First-principles data

| Crystal | Space group | Case | experimental value | Theory | Remark | Maximum zone-center phonon frequency (no LO-TO splitting) [cm-1] |
|---|---|---|---|---|---|---|
| ordered SnS$_{1.25}$Se$_{0.75}$ | R3m | - | - | PET-OMAD-S (machine-learned potential) | without LO-TO splitting | 303 |
| MgScAgTl | F-43m | - | - | PET-OMat-S (machine-learned potential) | without LO-TO splitting | 195 |
| ScLuTa$_{2}$O$_{8}$ | P2 | - | - | MACE-MPA-0 (machine-learned potential) | without LO-TO splitting | 796 |
| monoclinic BiAl3O6 | Cm, no. 8 | - | - | MACE-MPA-0+D3(BJ) (machine-learned potential) | without LO-TO splitting | 788 |
| L12 LuAl$_{3}$ | Pm$\bar{3}$m | under biaxial strain of -1% in the (001) plane | - | DFT (PBE) | without LO-TO splitting | 279 |
| CeNO$_{4}$ | Cmcm | - | - | MACE-MPA-0 (machine-learned potential) | without LO-TO splitting | 1249 |
| LiAg$_{2}$BN$_{2}$ | I4/mmm | - | - | PET-OMat-S (machine-learned potential) | without LO-TO splitting | 1662 |
| MgAg4Sn | F-43m | - | - | SevenNet-0 (machine-learned potential) | without LO-TO splitting | 243 |
| Al$_{8}$P$_{3}$NAs$_{4}$ | R3m | - | - | GFN1-xTB (tight binding) | without LO-TO splitting | 429 |
| ordered In$_{0.25}$Ga$_{0.25}$Al$_{0.5}$N | P$\bar{4}$2m | at 7.5 GPa | - | MACE-MPA-0+D3(BJ) (machine-learned potential) | without LO-TO splitting | 715 |
| chalcopyrite copper gallium selenide | - | - | highest zone-centre phonon = 273 cm⁻¹ (chalcopyrite, single crystal, E mode, Raman) | DFT (r2SCAN) | without LO-TO splitting | 245 |
| ordered Ta$_{0.5}$Nb$_{0.5}$O$_{2}$ | Cmmm | - | - | CHGNet 0.3.0 (machine-learned potential) | without LO-TO splitting | 474 |
| ordered YAl$_{2.5}$Ga$_{0.5}$N$_{4}$ | P4/mmm | - | - | PET-OMat-S (machine-learned potential) | without LO-TO splitting | 798 |
| Na$_{2}$HfMoO$_{6}$ | R3 | - | - | PET-OMAD-S (machine-learned potential) | without LO-TO splitting | 889 |
| TaNbVN$_{3}$ | P$\bar{6}$ | - | - | PET-OMat-S (machine-learned potential) | without LO-TO splitting | 656 |
| BaSrHf2O6 | Fm-3m | - | - | DFT (LDA) | without LO-TO splitting | 863 |
| B2 NiMn | - | - | - | SevenNet-0 (machine-learned potential) | without LO-TO splitting | 209 |
| breithauptite (nickel antimonide) | P6$_{3}$/mmc | -2% uniaxial deformation along [0001] | - | MACE-MPA-0 (machine-learned potential) | without LO-TO splitting | 267 |
| CuAu-ordered AlGaAs2 | P-4m2 | - | - | PET-MAD-S 1.6 (machine-learned potential) | without LO-TO splitting | 367 |
| skutterudite iridium triantimonide | - | - | - | DFT (r2SCAN) | without LO-TO splitting | 210 |
| LaScAl$_{2}$O$_{6}$ | I$\bar{4}$2m | - | - | MACE-MPA-0 (machine-learned potential) | without LO-TO splitting | 748 |
| Sc$_{2}$V | P$\bar{6}$m2 | - | - | SevenNet-0 (machine-learned potential) | without LO-TO splitting | 142 |
| TiNbCo$_{4}$Al$_{2}$ | P$\bar{4}$m2 | - | - | PET-OMat-S (machine-learned potential) | without LO-TO splitting | 382 |
| ordered Cd$_{0.5}$Zn$_{0.5}$Se | R3m | - | - | PW91 | without LO-TO splitting | 204 |